(101)-oriented α-cristobalite SiO$_{2}$ with 4.9 single surface silanol groups per square nanometer, etch step (*CH2)(*O)2SiF + HF(g) + H2O(g) → (*CH2)(*O)SiF2 + *OH + H2O(g) (HF breaking the Si-O back bond, with H2O as the proton's relay; CH2 in place of one of the site's O neighbours), 1.63 nm² cell by transition-state theory on RPBE//r2SCAN+rVV10 (remark: r2SCAN+rVV10 missed its lab check on barriers; the products lie above the transition state) => log10 of the rate constant in s⁻¹ for passage from the adsorbed state through the TS at 25 °C -20.7, log10 of the rate constant in s⁻¹ for passage from the adsorbed state through the TS at 250 °C -7.2, log10 of the rate constant in s⁻¹ for passage from the adsorbed state through the TS at 600 °C -0.1
clean vicinal Si(001)-2×1 with rebonded SB steps, reaction NH3(g) → NH2* + H* (dissociative adsorption) at two neighbouring rebonded atoms at a step's foot (bare Si and bare Si), 4.73 nm² cell by transition-state theory on r2SCAN+rVV10 (remark: this method missed its lab check on barriers; its electronic state is in doubt; other bonds change too; the steps were kept buckled, though a level form with spins is lower in some methods) => common logarithm of the rate constant in s⁻¹ for the adsorbed reactant to cross the barrier at 400 °C 8.9, common logarithm of the rate constant in s⁻¹ for the adsorbed reactant to cross the barrier at 600 °C 9.7, common logarithm of the rate constant in s⁻¹ for the adsorbed reactant to cross the barrier at 800 °C 10.2, common logarithm of the rate constant in s⁻¹ for the adsorbed reactant to cross the barrier at 1000 °C 10.5
Si$_{0.5}$Ge$_{0.5}$(001)-2×1 with H surface coverage, in-plane lattice constant fixed to that of Si (ε = −2.0%), reaction SiCl2(g) + H* → SiHCl2* (insertion in a surface bond) at a surface Si atom, 2.36 nm² cell by transition-state theory on HSE06-D3(BJ)//r2SCAN+rVV10 (remark: not checked against measurements; one random arrangement of the alloy) => common logarithm of the rate constant in s⁻¹ for the adsorbed reactant to cross the barrier at 800 °C 8.6, common logarithm of the rate constant in s⁻¹ for the adsorbed reactant to cross the barrier at 1000 °C 9.2